Compound & Symmetry & Case & Theory & Remark & Result \\
\hline
CaFe$_{2}$Ni$_{3}$ & P6/mmm & substitutional Hf impurity at the Ca site, site fraction 1/6 & BEEF-vdW & - & density of states within about 0.4 eV of the Fermi level 0.878 states/eV per atom; spin polarisation near the Fermi level -63.68 %; largest spin moment on one atom 2.723 μB \\
HfZrTaSe$_{6}$ & - & neutral Hf vacancy in a sheet, 36 atoms/cell & r²SCAN & - & density of states within about 0.4 eV of the Fermi level 0.081 states/eV per atom \\
Sr$_{6}$SiGeO$_{2}$ & Pmn2$_{1}$ & - & HSE & doubtful: it includes the strain energy of another functional's geometry & energy of mixing from Sr3SiO and Sr3GeO in the Pnma structure 0.003 meV/atom \\
Ca$_{3}$Ir$_{2}$Ge$_{4}$ & C2/m & substitutional Co impurity at the Ir site, site fraction 1/8 & PBEsol+DMFT & - & largest lasting moment of a d shell in the paramagnet 0.183 μB; largest instantaneous moment of a d shell 1.387 μB \\
Nb$_{2}$Ir$_{2}$GaSb & I$\bar{4}$2d & - & HSE & - & density 11.26 g/cm³; mean distance to the nearest neighbour 2.601 Å; lattice constant a 6.082 Å; lattice constant c 12.15 Å; mean distance from Sb to its 4 nearest neighbours 2.643 Å \\
Mg$_{5}$Rh$_{6}$Bi & C2/m & neutral Mg vacancy (site 1 of 3), 36-atom supercell, elemental reference states & vdW-DF-C09 & doubtful: it includes the strain energy of another functional's geometry & formation energy 3.39 eV \\
HfCo$_{2}$Ga$_{5}$ & I4/mmm & (100) surface plane, 3.9-Å-thick slab & MACE-MPA-0 (machine-learned potential) & - & surface energy 1.44 J/m² \\
RuPt$_{8}$ & I4/mmm & (110) surface plane, 5.9-Å-thick slab & HSE & - & work function 5.76 eV \\
Ca3AlO & Pm-3m & - & r²SCAN & - & lattice constant a 4.823 Å \\
Nb2WMo6 & C2/m & - & r²SCAN & - & density of states within about 0.2 eV of the Fermi level 0.489 states/eV per atom \\
Zn$_{2}$Si$_{2}$P$_{3}$As & C2 & substitutional Se impurity at the As site, site fraction 1/4 & r²SCAN & - & lattice constant a 11.84 Å; lattice constant b 5.411 Å; lattice constant c 5.459 Å; mean distance from the doped site to its 4 nearest neighbours 2.502 Å; change in volume per atom 0.126 % \\
In$_{6}$Ga & C2/m & substitutional Mg impurity at the In site (next to 2 Ga and 10 In), site fraction 1/24 & r²SCAN & - & density of states within about 0.4 eV of the Fermi level 0.366 states/eV per atom \\
InAlPSb & Pmm2 & neutral In vacancy (site 1 of 3), 24-atom cell, from the pure elements & r²SCAN & - & formation energy 1.72 eV \\
Rh$_{2}$WO$_{6}$ & P4$_{2}$/mnm & - & HSE & - & theoretical smallest direct gap 1.345 eV \\
Mg$_{5}$Zn$_{7}$Ge$_{6}$O$_{24}$ & P1 & - & PBEsol+D3(BJ) & doubtful: it includes the strain energy of another functional's geometry & energy of mixing from Zn2GeO4 and Mg2GeO4 in the R-3 structure -3.542 meV/atom \\
TiVC & I4$_{1}$md & (110) surface plane, 8.5-Å-thick slab & mBEEF & - & work function 4.25 eV \\